Formula  Space group  System  Method  Remark  Result
Ba2Zn6Sn3  P31m  neutral Zn interstitial, 33-atom cell, from the pure elements  PET-MAD-S 1.6 (machine-learned potential)  -  defect formation energy 0.27 eV
A15 Mo₃Sn  -  Cr substituting for Mo, 1 out of 24  MACE-MPA-0 (machine-learned potential)  -  substitution energy 0.31 eV
Ba3SrNb2O9  P-3m1  -  TASK  -  calculated widest gap near the Fermi level 4.122 eV; calculated gap between filled and empty levels 4.122 eV
Ga4AlAsSb4  Cm  -  GW (G₀W₀@HSE06)  -  calculated widest gap near the Fermi level 1.087 eV; calculated gap between filled and empty levels 1.087 eV
AsHgP  P3m1, trigonal  -  DFT (PBEsol)  -  density of states within about 0.2 eV of the Fermi level 0.164 states/eV per atom; mean Fermi velocity 6.367 10⁵ m/s; shear modulus (Hill average) 9.42 GPa; Young's modulus (Hill average) 24.13 GPa; elastic constant C11 91.98 GPa; elastic constant C12 21.90 GPa
MgN₂Ti  Pnma, orthorhombic  -  HSE06 hybrid DFT  -  energy of formation -1.46 eV per atom
Pd7CuP2  Fmmm  -  r²SCAN+rVV10  -  density of states within about 0.4 eV of the Fermi level 0.451 states/eV per atom
Ge₇Rh₅  I4mm, tetragonal  neutral Ge monovacancy (site 3 of 3), Ge-rich limit, 36-atom supercell  HSE06 hybrid DFT  doubtful: it includes the strain energy of another functional's geometry  defect formation energy 2.07 eV
GeIn₂STe₂  I4mm, tetragonal  (110) slab, d_slab = 8.9 Å  HSE06 hybrid DFT  doubtful: the cell's symmetry or starting geometry may have kept it from a lower structure  work function 4.32 eV
Sc5HfZn6  -  (010) film, about 14 Å thick ({110} on the underlying cubic axes), with Zr for the outermost Sc  DFT (PBEsol)  -  mean distance to the nearest neighbour 2.827 Å; height between the outermost atoms 11.65 Å; distance from a replaced site to the nearest atom of the rest of the film 2.835 Å
CsAgSnCl6  P312  -  HSE06 hybrid DFT  -  calculated widest gap near the Fermi level 3.501 eV; calculated gap between filled and empty levels 3.501 eV
Fe₅Ga  Cmmm, orthorhombic  -  DFT (PBEsol)  -  net moment 1.78 μB per atom
Bi₂CaO₄  Fdd2, orthorhombic  (010) slab, d_slab = 11.9 Å  HSE06 hybrid DFT  -  calculated band gap 3.04 eV
As₄BeSn₂Zn  I4̄, tetragonal  -  r2SCAN meta-GGA  -  lattice constant a 5.730 Å; lattice constant c 11.55 Å
AgIn₃Zr₅  P6₃/mcm, hexagonal  neutral In-on-Ag antisite, 36 atoms/cell  DFT (PBEsol)  -  density of states within about 0.4 eV of the Fermi level 0.904 states/eV per atom
BiIn₂SbTe₆  Pm, monoclinic  2D sheet, 1-layer-thick film  rev-vdW-DF2  doubtful  electron affinity 4.91 eV